With DFT (LDA), we obtain for FeAg2 (Pnma) (on the lattice of FePd2) a magnetization M of 0.9 μB/atom.